DFT results

| Compound | Symmetry | Method | Result |
|---|---|---|---|
| monoclinic Ca2GaSbP | P21/m | r²SCAN+rVV10 | 4s orbital population per Ga atom (occupied states) 1.2; centre of gravity of the occupied Ga 4s states with respect to the Fermi energy -7.27 eV; 4p orbital population per Ga atom (occupied states) 2.4; 5s orbital population per Sb atom (occupied states) 1.6; centre of gravity of the occupied Sb 5s states with respect to the Fermi energy -9.45 eV; 5p orbital population per Sb atom (occupied states) 4.0 |
| orthorhombic Rb4OIBr | Cmcm | r²SCAN+rVV10 | 4p orbital population per Br atom (occupied states) 5.7; VBM-referenced center of mass of the occupied Br 4p partial DOS -3.98 eV |
| monoclinic KTl2RuBr8 | P2/m | r²SCAN+rVV10 | 3p orbital population per K atom (occupied states) 6.0; centre of gravity of the occupied K 3p states with respect to the Fermi energy -13.27 eV; 6s orbital population per Tl atom (occupied states) 1.6; centre of gravity of the occupied Tl 6s states with respect to the Fermi energy -5.19 eV; 6p orbital population per Tl atom (occupied states) 1.2; 4d orbital population per Ru atom (occupied states) 6.9 |
| monoclinic CuNiMnSe3 | P21/m | r²SCAN+rVV10 | 4p orbital population per Se atom (occupied states) 4.6; centre of gravity of the occupied Se 4p states with respect to the Fermi energy -3.46 eV |
| NaAg(NO2)2 | Fdd2 | r²SCAN | 4d orbital population per Ag atom (occupied states) 9.9; VBM-referenced center of mass of the occupied Ag 4d partial DOS -1.93 eV; 2p orbital population per N atom (occupied states) 2.6; VBM-referenced center of mass of the occupied N 2p partial DOS -6.71 eV; 2p orbital population per O atom (occupied states) 4.5; VBM-referenced center of mass of the occupied O 2p partial DOS -4.34 eV |
| rhombohedral La3ScO6 | R-3 | r²SCAN | 5d orbital population per La atom (occupied states) 1.2; VBM-referenced center of mass of the occupied La 5d partial DOS -1.74 eV; 4f orbital population per La atom (occupied states) 0.2; VBM-referenced center of mass of the occupied La 4f partial DOS -0.95 eV; 3d orbital population per Sc atom (occupied states) 1.2; VBM-referenced center of mass of the occupied Sc 3d partial DOS -1.76 eV |
| triclinic Sr4PtZr3O12 | P-1 | r²SCAN | 5d orbital population per Pt atom (occupied states) 7.6; VBM-referenced center of mass of the occupied Pt 5d partial DOS -3.69 eV; 4d orbital population per Zr atom (occupied states) 1.8; VBM-referenced center of mass of the occupied Zr 4d partial DOS -3.57 eV; 2p orbital population per O atom (occupied states) 5.1; VBM-referenced center of mass of the occupied O 2p partial DOS -2.63 eV |
| tetragonal Ti2Ni9Al | P4/mmm | r²SCAN | 3d orbital population per Ti atom (occupied states) 3.0; centre of gravity of the occupied Ti 3d states with respect to the Fermi energy -2.76 eV; 3d orbital population per Ni atom (occupied states) 8.9; centre of gravity of the occupied Ni 3d states with respect to the Fermi energy -2.06 eV; 3p orbital population per Al atom (occupied states) 2.5; centre of gravity of the occupied Al 3p states with respect to the Fermi energy -4.30 eV |
| tetragonal Sr2Cu4As3P | P-4m2 | r²SCAN | 3p orbital population per P atom (occupied states) 4.0; centre of gravity of the occupied P 3p states with respect to the Fermi energy -3.64 eV |
| tetragonal Mg2Au2Al | P4/mbm | r²SCAN | 5d orbital population per Au atom (occupied states) 9.7; centre of gravity of the occupied Au 5d states with respect to the Fermi energy -5.43 eV; 3p orbital population per Al atom (occupied states) 2.8; centre of gravity of the occupied Al 3p states with respect to the Fermi energy -3.41 eV |
| monoclinic Na2InPaTe4 | P2/m | r²SCAN+rVV10 | 5s orbital population per In atom (occupied states) 1.5; centre of gravity of the occupied In 5s states with respect to the Fermi energy -4.24 eV; 5p orbital population per In atom (occupied states) 1.5; 6d orbital population per Pa atom (occupied states) 2.7; 5f orbital population per Pa atom (occupied states) 1.8; centre of gravity of the occupied Pa 5f states with respect to the Fermi energy -1.15 eV |
| La2Al3Si2 | C2/m | r²SCAN | 3p orbital population per Si atom (occupied states) 2.8; centre of gravity of the occupied Si 3p states with respect to the Fermi energy -3.14 eV |
| orthorhombic Cd(OH)F | P212121 | r²SCAN | 4d orbital population per Cd atom (occupied states) 9.9; VBM-referenced center of mass of the occupied Cd 4d partial DOS -5.82 eV; 2p orbital population per O atom (occupied states) 5.2; VBM-referenced center of mass of the occupied O 2p partial DOS -2.62 eV; 1s orbital population per H atom (occupied states) 0.3; VBM-referenced center of mass of the occupied H 1s partial DOS -5.37 eV |
| monoclinic Ca2Cu2Ge | C2/c | r²SCAN | 3d orbital population per Cu atom (occupied states) 9.8; centre of gravity of the occupied Cu 3d states with respect to the Fermi energy -3.32 eV; 4s orbital population per Ge atom (occupied states) 1.7; centre of gravity of the occupied Ge 4s states with respect to the Fermi energy -8.69 eV; 4p orbital population per Ge atom (occupied states) 4.1; centre of gravity of the occupied Ge 4p states with respect to the Fermi energy -2.63 eV |
| KAgBiCl6 | C2 | r²SCAN+rVV10 | 6p orbital population per Bi atom (occupied states) 1.8; 3p orbital population per Cl atom (occupied states) 5.5; VBM-referenced center of mass of the occupied Cl 3p partial DOS -1.86 eV |
| orthorhombic La3InSe2 | Immm | r²SCAN+rVV10 | 5d orbital population per La atom (occupied states) 2.1; centre of gravity of the occupied La 5d states with respect to the Fermi energy -2.43 eV; 4f orbital population per La atom (occupied states) 0.1; centre of gravity of the occupied La 4f states with respect to the Fermi energy -2.03 eV; 5s orbital population per In atom (occupied states) 1.2; centre of gravity of the occupied In 5s states with respect to the Fermi energy -5.03 eV |